Calculated properties

In2AlP3 (P3m1) by DFT (PBE) (remark: doubtful: it includes the strain energy of another functional's geometry) -> formation energy from the elements -0.33 eV atom⁻¹
ScBi₂AlO₆ (R3, rhombohedral) by r2SCAN meta-GGA -> formation energy from the elements -2.40 eV atom⁻¹
HfWCo₂Si₂ (Pmc2₁, orthorhombic) by PET-OMat-S (machine-learned potential) -> formation energy from the elements -0.64 eV atom⁻¹
GeSb2SeTe3 (R3m) by r2SCAN meta-GGA (remark: doubtful: it includes the strain energy of another functional's geometry) -> formation energy from the elements -0.13 eV atom⁻¹
ScInAlN₃ (Cc, monoclinic) by PET-OMAD-S (machine-learned potential) -> formation energy from the elements -1.08 eV atom⁻¹
Y₂ScInN₄ (I4/mmm, tetragonal) by PET-OMat-S (machine-learned potential) -> formation energy from the elements -1.27 eV atom⁻¹
TiV₃O₈ (C2/m, monoclinic) by r²SCAN+rVV10 (remark: doubtful: it includes the strain energy of another functional's geometry) -> formation energy from the elements -2.83 eV atom⁻¹
Bi₂Sb₂Se₃Te₃ (Pm, monoclinic) by PBE+D3(BJ) -> formation energy from the elements -0.24 eV atom⁻¹
Ti3CN2 (P-3m1) by DFT (PBEsol) -> formation energy from the elements -1.65 eV atom⁻¹
cubic strontium fluoride by PET-MAD-S 1.6+D3(BJ) (machine-learned potential) -> formation energy from the elements -4.32 eV atom⁻¹; vs experiment: formation enthalpy -1215 kJ/mol (298 K)
Nb₃CN₂ (Amm2, orthorhombic) by DFT-LDA (remark: doubtful: it includes the strain energy of another functional's geometry) -> formation energy from the elements -1.14 eV atom⁻¹
Tl₃Al₃P₃Sb₂As (P31m, trigonal) by PET-OMat-S+D3(BJ) (machine-learned potential) -> formation energy from the elements -0.01 eV atom⁻¹
Ti₄Nb₂C₃N₃ (Pm, monoclinic) by DFT (PBE) -> formation energy from the elements -1.10 eV atom⁻¹
zinc-blende aluminum nitride by SevenNet-l3i5+D3(BJ) (machine-learned potential) -> formation energy from the elements -1.53 eV atom⁻¹; vs experiment: AlN (wurtzite, P63mc): formation enthalpy -318.4 kJ/mol (300 K)
beta-lithium sulphate (P2₁/c, monoclinic) by SCAN (remark: doubtful: it includes the strain energy of another functional's geometry) -> formation energy from the elements -2.14 eV atom⁻¹; vs experiment: formation enthalpy -1434.4 kJ/mol (II)
L1₁-ordered PtCu by DFT (PBE) (remark: doubtful: it includes the strain energy of another functional's geometry) -> formation energy from the elements -0.14 eV atom⁻¹
Fe₂CoRh (Fm3̄m, cubic) by r2SCAN meta-GGA (remark: doubtful: it includes the strain energy of another functional's geometry) -> formation energy from the elements -0.18 eV atom⁻¹
MoSeS (molybdenum sulfide selenide) (C2/m, monoclinic) by PET-OMAD-S+D3(BJ) (machine-learned potential) -> formation energy from the elements -0.90 eV atom⁻¹
Bi₃SbSeS₂Te₃ (Cm, monoclinic) by PBE+D3(BJ) -> formation energy from the elements -0.27 eV atom⁻¹
BiSbTe3 (R3m), sheet, 1 layer by PET-OMAD-S+D3(BJ) (machine-learned potential) -> formation energy from the elements -0.02 eV atom⁻¹
Mo₃VS₇Se (P3m1, trigonal) by DFT-LDA (remark: doubtful: it includes the strain energy of another functional's geometry) -> formation energy from the elements -1.03 eV atom⁻¹
HfZrSiGeO₈ (I4̄m2, tetragonal) by MS2 (remark: doubtful: it includes the strain energy of another functional's geometry) -> formation energy from the elements -2.88 eV atom⁻¹
PdNiGe2 (Pmn21) by DFT (PBE) (remark: doubtful: it includes the strain energy of another functional's geometry) -> formation energy from the elements -0.31 eV atom⁻¹
VMo₃Te₅S₃ (Pm, monoclinic) by vdW-DF-cx (remark: doubtful: it includes the strain energy of another functional's geometry) -> formation energy from the elements -0.49 eV atom⁻¹